Within rev-vdW-DF2, the (0 1 0) Al$_5$CuPtSr surface (Imm2) (18.2 Å thick) (remark: doubtful: it includes the strain energy of another functional's geometry) is found to have a surface energy of 1.4 J/m².
Within r²SCAN, a neutral Au-on-Pd antisite (site 1 of 3) in Pd5AuIn6 (P2/m) (24-atom cell) (remark: doubtful) is found to have an electronic DOS in a window of about ±0.4 eV centered on the Fermi energy of 0.296 states/eV per atom.
the (0 0 1) Nb$_2$HfGe surface (Cmcm) (6.1 Å thick) was studied in PET-OMat-S (machine-learned potential), where its surface energy equals 2.1 J/m².
Within MACE-MPA-0 (machine-learned potential), a neutral missing Sb atom in BaLiSb (P6$_3$/mmc) (24-atom cell, chemical potentials of the pure elements) is found to have a defect formation enthalpy ΔH$_f$ of 3.5 eV.